Calculated properties

copper magnesium selenide Cu2MgSe2 in P-3m1, #164 / r²SCANh / magnetic moment per atom: 0.00 Bohr magnetons per atom
LuSnGe in Cmcm / r²SCAN / magnetic moment per atom: 0.00 Bohr magnetons per atom
intermetallic Gd6CoCuIn in Immm, #71 / r²SCAN / magnetic moment per atom: 5.08 Bohr magnetons per atom
Sr(OH)F·2H2O in Pmc21, #26 / r²SCAN+rVV10 / magnetic moment per atom: 0.00 Bohr magnetons per atom